DFT results

Q: What does r2SCAN+U give for CaNi(TeO3)2 (#2)?
A: The V/N is 15.8 A^3/atom.